Simulation summary

Q: What does harmonic transition-state theory on RPBE//rev-vdW-DF2 give for the decomposition of Si$_2$Cl$_6$* to SiCl$_2$SiCl$_3$* + Cl* over Co/Si-terminated CoSi(100) in the presence of coadsorbed CH$_2$CHCH$_2$ (2.6 nm⁻²) (supercell area of 1.17 nm²) (remark: may be too fast, as any rise to the separated fragments isn't counted)?
A: The log10 of the reaction probability per collision from the gas (300 °C, if the layer doesn't block it) is -14.6.

Task: estimate the rev-vdW-DF2 result for the reaction MoH2Cp2* → MoHCp2* + H* on Mo(110) precovered with 6.8 O per nm² (supercell area of 1.75 nm²).
Answer: magnitude of the transition state's imaginary frequency (rigid slab) 318 cm-1, net Bader charge on the adsorbate in the transition state -1.33 e and zero-point correction to the forward barrier -0.06 eV

Task: estimate the PBE0-D3(BJ)//ωB97X-D3(BJ) result for gaseous LaH(NMe2)2 (name: bis(dimethylamido)hydridolanthanum) (remark: not checked against measurements).
Answer: vertical ionization energy 7.16 eV, adiabatic ionization energy 6.71 eV, vertical electron affinity 0.36 eV, adiabatic electron affinity 0.44 eV and anion vertical detachment energy 0.57 eV

Q: What does ωB97M-V/SMD//B3LYP-D4 give for F⁻-induced Si–N bond scission in SiF$_3$-N(SiH$_3$)$_2$ (a cluster representing silicon nitride) in water (explicit solvation by 6 further H2O, 1 mol dm⁻³ etchant, by an associative mechanism) (remark: this method missed its lab check; no saddle was found, so a constrained structure stands in for it)?
A: The electronic energy of the first transition state relative to the separated reactants (Si-F forms) is -29.6 kJ/mol.